Simulation summary

| Crystal | System | Theory | Remark | Result |
|---|---|---|---|---|
| Sn in place of one Co atom in the top plane of the ferromagnetic Co(0001) surface | - | r²SCAN+rVV10 on rescaled rev-vdW-DF2 geometries | the same calculation in rev-vdW-DF2 missed its lab check on pure metals | substitution energy (Sn taken from solid α-Sn, Co returned to ferromagnetic solid Co) -1.17 eV; seg. energy (ref. like site at depth 4.0 Å, negative favors this site) -2.15 eV |
| W in place of one Al atom 5.4 Å below the Al-terminated Al3Ti(110) surface | - | rev-vdW-DF2 | this method missed its lab check on pure metals | E_f(W_Al) with respect to solid W and Al 1.52 eV |
| single Ga_Ir defect on a site 0.7 Å under the stepped (211) surface of Ir | - | RPBE on rescaled rev-vdW-DF2 geometries | the same calculation in rev-vdW-DF2 missed its lab check on pure metals | E_form(Ga_Ir) with respect to GaH3(g) − 3/2 H2(g) and solid Ir -2.49 eV; seg. energy (ref. like site at depth 4.6 Å, negative favors this site) -1.16 eV |
| Si-terminated TaSi2(10-12) with one Si atom in the surface plane replaced by C | - | BEEF-vdW on rescaled rev-vdW-DF2 geometries | the same calculation in rev-vdW-DF2 missed its lab check on pure metals | ΔE_sub for C replacing Si, with μ(C) = E(CH4, gas) − 2 E(H2, gas) and μ(Si) = E(solid Si) per atom 3.27 eV; seg. energy (ref. like site at depth 4.2 Å, negative favors this site) -1.04 eV |
| Cl-doped Rh(110) (one substitutional dopant, site 5.2 Å below the surface) | - | r²SCAN+rVV10 on rescaled rev-vdW-DF2 geometries | the same calculation in rev-vdW-DF2 missed its lab check on pure metals | incorporation energy of Cl in place of Rh (Cl supplied by gaseous HCl minus ½ H2, displaced atom going to crystalline Rh) 3.46 eV |
| Ru substituting for one Ni atom at a depth of 4.0 Å in Ni/Si-terminated NiSi(111) | axes b < a < c | rev-vdW-DF2 | this method missed its lab check on pure metals | substitution energy of Ru for Ni relative to solid Ru and ferromagnetic bulk Ni 0.12 eV |
| P substituting for one Al atom at a depth of 2.2 Å in Al/Rh-terminated RhAl(110) | - | RPBE on rescaled rev-vdW-DF2 geometries | the same calculation in rev-vdW-DF2 missed its lab check on pure metals | E_form(P_Al) with respect to PH3(g) − 3/2 H2(g) and solid Al 1.71 eV; seg. energy (ref. like site at depth 4.3 Å, negative favors this site) -0.53 eV |
| Ni_Ru in Ru(10-10) (site depth 0.7 Å) | - | r²SCAN+rVV10 on rescaled rev-vdW-DF2 geometries | the same calculation in rev-vdW-DF2 missed its lab check on pure metals | formation energy of substitutional Ni with respect to elemental solid Ru and ferromagnetic bulk Ni 0.12 eV; seg. energy (ref. like site at depth 4.6 Å, negative favors this site) -0.27 eV |
| Ga in place of one Si atom in the top plane of the Si-terminated NbSi2(10-12) surface | - | RPBE on rescaled rev-vdW-DF2 geometries | the same calculation in rev-vdW-DF2 missed its lab check on pure metals | E_form(Ga_Si) with respect to GaH3(g) − 3/2 H2(g) and solid Si -0.82 eV; seg. energy (ref. like site at depth 4.1 Å, negative favors this site) -0.25 eV |
| Si_Mo in Mo(110) (site depth 2.1 Å) | - | rev-vdW-DF2 | this method missed its lab check on pure metals | E_f(Si_Mo) with respect to solid Si and Mo -0.32 eV; seg. energy (ref. like site at depth 4.4 Å, negative favors this site) 0.12 eV |
| S-substituted tetragonal MoSi2(112) (Si-terminated, one Si → S, site depth 4.4 Å) | - | BEEF-vdW on rescaled rev-vdW-DF2 geometries | the same calculation in rev-vdW-DF2 missed its lab check on pure metals | S_Si defect formation energy with chemical potentials from gas-phase H2S minus H2 for S and the elemental solid for Si 1.11 eV |
| silver incorporated at one Si lattice site 4.4 Å beneath the Si-terminated (111) surface of TiSi2 (C54) | axes a < b < c | rev-vdW-DF2 | this method missed its lab check on pure metals; the clean surface is partly reconstructed | E_f(Ag_Si) with respect to solid Ag and Si 1.91 eV |
| Al-terminated RuAl(100) with one Al atom in the surface plane replaced by Ti | - | rev-vdW-DF2 | this method missed its lab check on pure metals | E_f(Ti_Al) with respect to solid Ti and Al -0.19 eV; seg. energy (ref. like site at depth 5.8 Å, negative favors this site) 0.46 eV |
| Ge in place of one Si atom 0.6 Å below the Co/Si-terminated CoSi(100) surface | - | RPBE on rescaled rev-vdW-DF2 geometries | the same calculation in rev-vdW-DF2 missed its lab check on pure metals; the clean slab may be magnetic | E_f(Ge_Si) with respect to solid Ge and Si 0.56 eV |
| Ga substituting for one Si atom at a depth of 4.6 Å in Si-terminated NiSi2(111) | - | r²SCAN+rVV10 on rescaled rev-vdW-DF2 geometries | the same calculation in rev-vdW-DF2 missed its lab check on pure metals | E_form(Ga_Si) with respect to GaH3(g) − 3/2 H2(g) and solid Si -1.86 eV |
| PtSi(011) slab with one Ni atom substituted at the Pt site 4.0 Å below its Si-terminated surface | axes b < a < c | BEEF-vdW on rescaled rev-vdW-DF2 geometries | the same calculation in rev-vdW-DF2 missed its lab check on pure metals | formation energy of substitutional Ni with respect to elemental solid Pt and ferromagnetic bulk Ni 0.29 eV |
| amorphous Ni60Nb40 with one Ni atom replaced by Rh | mean over sites | RPBE on r²SCAN geometries | not checked against measurements; a learned potential made the glass; only 2 sites gave a value | formation energy of the substitutional atom, bulk Rh and Ni references -0.24 eV |
| Pt substituting for one Si atom at a depth of 1.5 Å in Si-terminated IrSi(011) | axes b < a < c | RPBE on rescaled rev-vdW-DF2 geometries | the same calculation in rev-vdW-DF2 missed its lab check on pure metals | E_f(Pt_Si) with respect to solid Pt and Si 2.42 eV |
| Pt_Cu in Cu(110) (site depth 3.7 Å) | - | BEEF-vdW on rescaled rev-vdW-DF2 geometries | the same calculation in rev-vdW-DF2 missed its lab check on pure metals | E_f(Pt_Cu) with respect to solid Pt and Cu -0.60 eV |
| Al/Co-terminated CoAl(110) with one outermost Al atom replaced by C | C relaxes off the site | BEEF-vdW on rescaled rev-vdW-DF2 geometries | the same calculation in rev-vdW-DF2 missed its lab check on pure metals; a host atom moved far off its site | ΔE_sub for C replacing Al, with μ(C) = E(CH4, gas) − 2 E(H2, gas) and μ(Al) = E(solid Al) per atom 4.13 eV; seg. energy (ref. like site at depth 4.1 Å, negative favors this site) -0.99 eV |
| substitutional Ge on the Rh site 0.5 Å below the Si-terminated (011) surface of MnP-type RhSi | axes b < a < c, Ge relaxes off the site | rev-vdW-DF2 | this method missed its lab check on pure metals; metastable, as the impurity lies lower away from the site | E_f(Ge_Rh) with respect to solid Ge and Rh 1.50 eV |
| amorphous Ru50Ta50 with one Ru atom replaced by La | mean over sites | PBEsol on r²SCAN geometries | not checked against measurements; a learned potential made the glass; only 2 sites gave a value | formation energy of the substitutional atom, bulk La and Ru references 2.75 eV |
| amorphous TiN with one Ti atom replaced by Ag | mean over sites | r2SCAN | not checked against measurements; a learned potential made the glass | formation energy of the substitutional atom, bulk Ag and Ti references 4.22 eV |
| Ni_Si defect at a site 4.2 Å beneath the Ru/Si-terminated (110) surface of CsCl-structured RuSi | - | BEEF-vdW on rescaled rev-vdW-DF2 geometries | the same calculation in rev-vdW-DF2 missed its lab check on pure metals | formation energy of substitutional Ni with respect to elemental solid Si and ferromagnetic bulk Ni 1.34 eV |
| In in place of one Ta atom 2.2 Å below the Ta(110) surface | - | r²SCAN+rVV10 on rescaled rev-vdW-DF2 geometries | the same calculation in rev-vdW-DF2 missed its lab check on pure metals | E_form(In_Ta) with respect to InH3(g) − 3/2 H2(g) and solid Ta -1.51 eV; seg. energy (ref. like site at depth 4.6 Å, negative favors this site) 0.57 eV |
| N in place of one Ti atom 2.2 Å below the TiN(100) surface | N relaxes off the site | RPBE on rescaled rev-vdW-DF2 geometries | the same calculation in rev-vdW-DF2 missed its lab check on pure metals | E_form(N_Ti) with respect to NH3(g) − 3/2 H2(g) and solid Ti 5.00 eV |
| Ni-terminated δ-Ni2Si(100) with Cu substituted for one Si atom 0.6 Å below the surface | axes b < a < c | r²SCAN+rVV10 on rescaled rev-vdW-DF2 geometries | the same calculation in rev-vdW-DF2 missed its lab check on pure metals; the clean slab may be magnetic | E_f(Cu_Si) with respect to solid Cu and Si 2.23 eV |
| single Si-for-Ta substitution 3.7 Å deep in the N-terminated ε-TaN(10-11) slab | - | RPBE on rescaled rev-vdW-DF2 geometries | the same calculation in rev-vdW-DF2 missed its lab check on pure metals; metastable, as a structure with a displaced host atom lies lower | E_f(Si_Ta) with respect to solid Si and Ta 4.41 eV |
| Al/Ni-terminated NiAl(110) with one outermost Al atom replaced by Ag | - | r²SCAN+rVV10 on rescaled rev-vdW-DF2 geometries | the same calculation in rev-vdW-DF2 missed its lab check on pure metals | E_f(Ag_Al) with respect to solid Ag and Al 1.50 eV; seg. energy (ref. like site at depth 4.2 Å, negative favors this site) -0.41 eV |
| F in place of one Co atom 3.8 Å below the Si-terminated CoSi2(111) surface | F relaxes off the site | RPBE on rescaled rev-vdW-DF2 geometries | the same calculation in rev-vdW-DF2 missed its lab check on pure metals; the thin clean slab is slightly more stable with its upper planes slid | energy to replace cobalt with fluorine, using ferromagnetic solid cobalt and gas-phase HF minus ½ H2 as reservoirs 2.97 eV |
| Al3Ta(110) slab with one Ag atom substituted at the Ta site 4.0 Å below its Al-terminated surface | - | BEEF-vdW on rescaled rev-vdW-DF2 geometries | the same calculation in rev-vdW-DF2 missed its lab check on pure metals | E_f(Ag_Ta) with respect to solid Ag and Ta 1.78 eV |
| Hf-substituted tetragonal WSi2(112) (Si-terminated, one Si → Hf, site depth 2.5 Å) | - | BEEF-vdW on rescaled rev-vdW-DF2 geometries | the same calculation in rev-vdW-DF2 missed its lab check on pure metals | E_f(Hf_Si) with respect to solid Hf and Si 1.06 eV; seg. energy (ref. like site at depth 4.4 Å, negative favors this site) -0.25 eV |